Simulation summary

- Ir(111), with a quarter layer of O in fcc hollows (2×2), surface Ir atom (bonded to O and 9 Ir, and to Cl of the adsorbate; 1.2 Å below the adsorbate-free surface's top heavy atom) beside reacted MoOCl4 (split into Cl3MoO (on Ir and O) and Cl (on Ir)), coverage 0.98 per nm²: RPBE ΔSCF on r2SCAN+rVV10 geometries (remark: its lab check passed, but had no case like this; other products may be lower) core-level Ir 4f7/2 binding energy (from the Fermi level, calibrated to one measured line) 60.73 eV, core-level Ir 4f7/2 binding-energy shift (relative to the substrate's own line) -0.08 eV